Simulation summary

crystal  system  theory  remark  net growth per cycle (GPC) of Rh at 100 °C [atoms/nm²]  net growth per cycle (GPC) of Rh at 200 °C [atoms/nm²]
thermal ALD of Rh on Rh(111) from Rh(acac)3, then Al(CH3)3  doses: 10 Pa for 2 s then 100 Pa for 10 s, with 5 s purges, acac: acetylacetonate  a mean-field microkinetic model on r2SCAN+rVV10//rev-vdW-DF2 (worse than guessing on published processes)  this model missed its lab check; the model has no sink for the precursor's carbon, so any that stays limits growth; saturation is unsure, as dense layers rebuild the surface; the slab's lower magnetic state isn't used; no growth of Rh, with solid C favoured; that may be false, as this functional puts deposition too far uphill  0.00  0.00